Calculated properties

With DFT (r2SCAN), we obtain for ZrTa3 [Cmmm] a volume-specific absorption cross-section σ_abs/V of a small sphere in H₂O (400–700 nm) of 20 μm²/μm³ and a volume-specific absorption cross-section σ_abs/V of a small sphere in H₂O (700–1350 nm) of 2.8 μm²/μm³.
With hybrid DFT (HSE06), we obtain for KNaEuNbO5 [P4/nmm] a theoretical electronic band gap of 3.53 eV.
With DFT (r2SCAN), we obtain for NaCaVO4 [Cmcm] a V_zz at the Na nucleus of -1.56 ×10²¹ V/m², a quadrupole asymmetry parameter for sodium of 0.50, an absolute value of the nuclear quadrupole coupling constant of sodium of 3.92 MHz, a highest nuclear quadrupole resonance frequency of sodium of 2.04 MHz, a V_zz at the Ca nucleus of 1.63 ×10²¹ V/m² and a quadrupole asymmetry parameter for calcium of 0.15.
With r2SCAN+rVV10, we obtain for C16H8F4N2 [C2/c] a V_zz at the N nucleus of -10.0 ×10²¹ V/m², a quadrupole asymmetry parameter for nitrogen of 0.36, an absolute value of the nuclear quadrupole coupling constant of nitrogen of 4.94 MHz and a highest nuclear quadrupole resonance frequency of nitrogen of 4.15 MHz.
With DFT (r2SCAN), we obtain for YNb2Ge2 [I4/mmm] a volume-specific absorption cross-section σ_abs/V of a small sphere in H₂O (400–700 nm) of 12 μm²/μm³ and a volume-specific absorption cross-section σ_abs/V of a small sphere in H₂O (700–1350 nm) of 4.6 μm²/μm³.
With r2SCAN+rVV10, we obtain for NaPu5Br12 [C2/m] an electronic density of states at the Fermi level N(E_F) of 0.66 per eV per atom.
Calculations on CaScBi2 [R-3m] with r2SCAN+rVV10 yield a 3d-projected electron count per Sc site in the occupied bands of 1.7, an occupied Sc 3d band centre relative to E_F of -1.21 eV, a 6s-projected electron count per Bi site in the occupied bands of 1.8, an occupied Bi 6s band centre relative to E_F of -10.11 eV, a 6p-projected electron count per Bi site in the occupied bands of 4.2 and an occupied Bi 6p band centre relative to E_F of -1.48 eV.
With DFT (r2SCAN), we obtain for La6MgRu2 [C2/m] a resistivity × MFP, worst axis of 41.9 ×10⁻¹⁶ Ω m².
With DFT (r2SCAN), we obtain for Eu-151 Mossbauer data on LiEuBS3 [Pnma] a Eu isomer shift δ (vs. EuF3) of -12.3 mm/s, a quadrupolar coupling constant at the Eu nucleus of -4.30 mm/s, a V_zz at the Eu nucleus of -3.43 ×10²¹ V/m² and a quadrupole asymmetry parameter for europium of 0.54.
Calculations on La2MgGe2 [P4/mbm] with DFT (r2SCAN) yield a cell volume per atom of 26.1 A^3/atom.
Calculations on Co2Ni7Pt2 [C2/m] with DFT (r2SCAN) yield an abs(m_spin) on Co (SOC) of 2.05 Bohr magnetons, an abs(m_spin) on Ni (SOC) of 0.82 Bohr magnetons, an abs(m_spin) on Pt (SOC) of 0.33 Bohr magnetons and a total spin moment (SOC included) of 9.73 μB per formula unit.
Calculations on Rb2WF6 [P-3m1] with r2SCAN+U yield a μ_0M_s of 0.15 T.